DFT results

GGA-PBEsol predicts that Hf6LaN9 in P-31m, #162 has a ρ of 9.68 g cm⁻³ and a decomposition energy (negative if stable) of 51 meV atom⁻¹.
r²SCAN+rVV10 predicts that ordered In0.5Al0.5S in C2/c, #15 has a ρ of 3.48 g cm⁻³, a decomposition energy (negative if stable) of 80 meV atom⁻¹ and a cohesive energy of the solid of 4.07 eV per atom.
r²SCAN+rVV10 gives Li3IrPd4Cd4In4 in P4/mmm a ρ of 9.53 g cm⁻³, a decomposition energy (negative if stable) of 12 meV atom⁻¹, a cohesive energy of the solid of 3.33 eV per atom and an electronic DOS g(E_F) of 0.32 per eV per atom.
r²SCAN+rVV10 predicts that Sc5BiTe4 in Immm, #71 has a ρ of 6.16 g cm⁻³, a decomposition energy (negative if stable) of 61 meV atom⁻¹, a cohesive energy of the solid of 4.57 eV per atom and an electronic DOS g(E_F) of 0.66 per eV per atom.
r²SCAN predicts that KBa7Hf8N16 in P4mm has a ρ of 7.69 g cm⁻³, a decomposition energy (negative if stable) of 44 meV atom⁻¹, a cohesive energy of the solid of 5.95 eV per atom and an electronic DOS g(E_F) of 0.30 per eV per atom.
r²SCAN+rVV10 gives In2S3 in Ia-3 a ρ of 4.74 g cm⁻³, a decomposition energy (negative if stable) of 48 meV atom⁻¹ and a cohesive energy of the solid of 3.61 eV per atom. Experiment gives In2S3 (I41/amd) a cohesive energy of 3.45 eV per atom (heats of formation). Experiment gives In2S3 (β, I41/amd) a density of 4.613 g/cm³ (single crystal).
r²SCAN+rVV10 predicts that NiAs-type BeTe in P6_3/mmc, #194 has a ρ of 5.89 g cm⁻³, a decomposition energy (negative if stable) of 544 meV atom⁻¹, a cohesive energy of the solid of 3.10 eV per atom and an electronic DOS g(E_F) of 0.12 per eV per atom. As measured, BeTe (F-43m) has a cohesive energy of 661 kJ/mol (heats of formation). As measured, BeTe (zincblende, F-43m) has a density of 5.09 g/cm³ (calculated (X-ray) density).
r²SCAN+rVV10 predicts that Ca5Sn2As6 in Pbam has a ρ of 4.45 g cm⁻³, a decomposition energy (negative if stable) of 11 meV atom⁻¹ and a cohesive energy of the solid of 3.84 eV per atom.
r²SCAN+rVV10 predicts that BeLi2SiO4 in I-42m, #121 has a ρ of 2.80 g cm⁻³ and a cohesive energy of the solid of 5.70 eV per atom. When BeLi2SiO4 (liberite, Pc) is measured, the density is 2.69 g/cm³ (from X-ray cell).
r²SCAN predicts that Ga2Be3Si6O18 in C222, #21 has a ρ of 2.77 g cm⁻³, a decomposition energy (negative if stable) of 96 meV atom⁻¹ and a cohesive energy of the solid of 6.08 eV per atom.
r²SCAN gives Al3O3N in R-3m, #166 a ρ of 3.74 g cm⁻³, a decomposition energy (negative if stable) of 58 meV atom⁻¹ and a cohesive energy of the solid of 6.21 eV per atom. In the lab, Al3O3N (cubic, Fd-3m) shows a density of 3.78 g/cm³ (calculated from lattice parameter).
r²SCAN gives MgAg6F12 in R-3, #148 a ρ of 5.58 g cm⁻³, a decomposition energy (negative if stable) of 25 meV atom⁻¹, a cohesive energy of the solid of 3.22 eV per atom and an electronic DOS g(E_F) of 0.34 per eV per atom.
HSEsol gives PbCu16Zn8Si7Te32 in P-42m a ρ of 5.90 g cm⁻³ and a decomposition energy (negative if stable) of 10 meV atom⁻¹.
r²SCAN+rVV10 predicts that Hg3In2As4Se12 in P-42c has a ρ of 5.32 g cm⁻³, a decomposition energy (negative if stable) of 51 meV atom⁻¹ and a cohesive energy of the solid of 2.73 eV per atom.
r²SCAN gives Zn3Mg4O7 in P6_3, #173 a ρ of 4.07 g cm⁻³, a decomposition energy (negative if stable) of 61 meV atom⁻¹ and a cohesive energy of the solid of 4.56 eV per atom.
r²SCAN+rVV10 predicts that Ca3SbAs in Pnma has a ρ of 3.33 g cm⁻³, a decomposition energy (negative if stable) of 25 meV atom⁻¹ and a cohesive energy of the solid of 3.78 eV per atom.